DFT results

Compound & Space group & Functional & Result & measured \\
\hline
NiSeTe & Pmn2$_{1}$, No. 31 & DFT-r2SCAN & E$_{f}$ -0.2 eV/atom & - \\
Au$_{4}$BiSbSn$_{2}$ & I4/mmm, No. 139 & DFT-r2SCAN & 6s orbital population per Bi atom (occupied states) 1.9; DOS-weighted average of E − E$_{F}$ over occupied Bi 6s states -11.06 eV; 6p orbital population per Bi atom (occupied states) 3.2; DOS-weighted average of E − E$_{F}$ over occupied Bi 6p states -3.36 eV; 5s orbital population per Sb atom (occupied states) 1.9; DOS-weighted average of E − E$_{F}$ over occupied Sb 5s states -9.30 eV & - \\
C12H12NaO12Sm & C2221 & r²SCAN+rVV10 & density of states effective mass of holes 5.5 m_0; 300 K effective density of valence-band states N$_{V}$ 3.2e+20 per cm³; energy separation between the two highest valence bands 0.24 eV & - \\
O$_{6}$Ru$_{2}$Zn & P4$_{2}$/mnm, No. 136 & DFT-r2SCAN & maximum local spin magnetic moment μ$_{spin}$ within a sphere 1.25 μ_B; energy of the most stable non-altermagnetic spin configuration with respect to the most stable altermagnetic one -49 meV per magnetic atom & - \\
F$_{6}$MgV & P-1, No. 2 & r²SCAN+U & stiffness coefficient c$_{44}$ 47.5 GPa; stiffness coefficient c$_{55}$ 47.4 GPa; stiffness coefficient c$_{66}$ 40.0 GPa; stiffness coefficient c$_{14}$ -20.1 GPa; stiffness coefficient c$_{15}$ -0.8 GPa; stiffness coefficient c$_{16}$ -0.8 GPa & - \\
BaGeSe$_{3}$ & Cmce, No. 64 & r²SCAN+rVV10 & distance to the convex hull 45 meV/atom; atomisation energy per atom 4.06 eV/atom; ρ$_{calc}$ 5.14 g cm⁻³ & BaGeSe3 (orthorhombic): density 4.74 g/cm³ (directly measured, below X-ray density) \\
AuBiKNa & P2$_{1}$/m, No. 11 & r²SCAN+rVV10 & cell volume per atom 30 Å³ per atom & - \\
FeSb2F8 & P-1 & r²SCAN+U+rVV10 & electron mass 8° off the [111] direction 1.4 m_0; electron mass 26° off the [1−1−1] direction 3.0 m_0; electron mass 3° off the [01−1] direction 5.1 m_0 & - \\
Hf$_{3}$Mn$_{2}$Zr & P4/mmm, No. 123 & DFT-r2SCAN & unscreened Drude plasma frequency ħω_p 3.11 eV; lowest principal unscreened plasma frequency 2.34 eV; lowest bulk plasmon energy 16.90 eV; plasmonic quality factor −ε$_{1}$/ε$_{2}$ at 633 nm 0.27; solar absorptance of an opaque sample 39 %; visible light transmittance of a 10 nm film 26 % & - \\
Ga$_{6}$Pt$_{3}$Sr & P2$_{1}$/m, No. 11 & DFT-r2SCAN & E$_{f}$ -0.7 eV/atom & - \\
AgCu$_{4}$Y & F-43m, No. 216 & DFT-r2SCAN & rigidity modulus 41.8 GPa; tensile modulus 112 GPa; Poisson ratio (ν) 0.34; ρ$_{calc}$ 8.41 g cm⁻³; bulk modulus under hydrostatic loading 118 GPa; elastic anisotropy (universal index) 0.01 & - \\
AgAuF$_{5}$ & C2/c, No. 15 & r²SCAN+rVV10 & maximum local spin magnetic moment μ$_{spin}$ within a sphere 0.44 μ_B; energy of the most stable non-altermagnetic spin configuration with respect to the most stable altermagnetic one -0.8 meV per magnetic atom & - \\